Calculated properties

| compound | space group | functional | density [g/cm³] | energy above competing phases [meV/atom] | cohesive energy [eV/atom] |
|---|---|---|---|---|---|
| GaO4V | P-1 | r2SCAN | 4.08 | -20 | 5.48 |